{"compound": "V6CN", "space_group": "Pm", "method": "r2SCAN", "ρ [g cm⁻³]": 6.05, "cohesive energy [eV/atom]": 5.64, "D(EF) [per eV per atom]": 0.465}
{"compound": "KNaSi4O9", "space_group": "P-1", "method": "r2SCAN", "ρ [g cm⁻³]": 2.39, "cohesive energy [eV/atom]": 5.89}
{"compound": "CuMg30AlO32", "space_group": "P4/mmm", "method": "HSE06", "ρ [g cm⁻³]": 3.73, "signed distance to the hull of all other phases (positive above) [meV atom⁻¹]": 22}
{"compound": "InGa3Te4", "space_group": "Pm", "method": "r²SCAN+rVV10", "ρ [g cm⁻³]": 5.45, "signed distance to the hull of all other phases (positive above) [meV atom⁻¹]": 14, "cohesive energy [eV/atom]": 3.13}
{"compound": "K2InGaSeS3", "space_group": "C2/c", "method": "r2SCAN", "ρ [g cm⁻³]": 3.30, "signed distance to the hull of all other phases (positive above) [meV atom⁻¹]": 17, "cohesive energy [eV/atom]": 3.47}
{"compound": "Na7GdBe8GaO4(AsO4)7", "space_group": "C2", "method": "r2SCAN", "ρ [g cm⁻³]": 3.64, "signed distance to the hull of all other phases (positive above) [meV atom⁻¹]": 44, "cohesive energy [eV/atom]": 4.94}
{"compound": "Ti10O19", "space_group": "C2/m", "method": "r2SCAN", "ρ [g cm⁻³]": 3.98, "signed distance to the hull of all other phases (positive above) [meV atom⁻¹]": 37, "cohesive energy [eV/atom]": 6.74, "D(EF) [per eV per atom]": 0.20, "expt.": "Ti10O19 (phase not stated): cohesive energy = 6.5508 eV per atom (0 K)"}
{"compound": "GdLu2Al5O12", "space_group": "I4122", "method": "r²SCAN+rVV10", "ρ [g cm⁻³]": 6.51, "signed distance to the hull of all other phases (positive above) [meV atom⁻¹]": 5, "cohesive energy [eV/atom]": 6.92}
{"compound": "Al2TaMo2N6", "space_group": "Cmcm", "method": "r2SCAN", "ρ [g cm⁻³]": 7.80, "signed distance to the hull of all other phases (positive above) [meV atom⁻¹]": 93, "cohesive energy [eV/atom]": 6.05, "D(EF) [per eV per atom]": 0.19}
{"compound": "PtHgCd2", "space_group": "Fm-3m", "method": "r²SCAN+rVV10", "ρ [g cm⁻³]": 13.83, "signed distance to the hull of all other phases (positive above) [meV atom⁻¹]": 116, "cohesive energy [eV/atom]": 2.52, "D(EF) [per eV per atom]": 0.28}
{"compound": "Bi3In2Ga3O12", "space_group": "Ia-3d", "method": "r2SCAN", "ρ [g cm⁻³]": 7.90, "signed distance to the hull of all other phases (positive above) [meV atom⁻¹]": 9, "cohesive energy [eV/atom]": 4.44}
{"compound": "Fe35Ga2Al7Si26", "space_group": "R-3", "method": "r2SCAN", "ρ [g cm⁻³]": 6.85, "signed distance to the hull of all other phases (positive above) [meV atom⁻¹]": 24, "cohesive energy [eV/atom]": 4.77, "D(EF) [per eV per atom]": 0.25}
{"compound": "KSr2Mg2O2F5", "space_group": "I4/mmm", "method": "r²SCAN+rVV10", "ρ [g cm⁻³]": 4.13, "signed distance to the hull of all other phases (positive above) [meV atom⁻¹]": 112, "cohesive energy [eV/atom]": 5.08}
{"compound": "CsZr2Au3Ga3", "space_group": "P-6m2", "system": "ISPIN = 1", "method": "r²SCAN+rVV10", "ρ [g cm⁻³]": 9.00, "cohesive energy [eV/atom]": 4.21, "D(EF) [per eV per atom]": 0.583}
{"compound": "Zr7NbNi4Pd4Sn8", "space_group": "Imm2", "method": "r2SCAN", "ρ [g cm⁻³]": 8.07, "signed distance to the hull of all other phases (positive above) [meV atom⁻¹]": 24, "cohesive energy [eV/atom]": 5.20, "D(EF) [per eV per atom]": 0.20}
{"compound": "La2ReO5", "space_group": "I4/m", "method": "r²SCAN+rVV10", "ρ [g cm⁻³]": 7.57, "signed distance to the hull of all other phases (positive above) [meV atom⁻¹]": -38, "cohesive energy [eV/atom]": 6.94}
{"compound": "Ti13C12Bi", "space_group": "P3m1", "method": "r2SCAN", "ρ [g cm⁻³]": 5.69, "signed distance to the hull of all other phases (positive above) [meV atom⁻¹]": 36, "cohesive energy [eV/atom]": 6.85, "D(EF) [per eV per atom]": 0.15}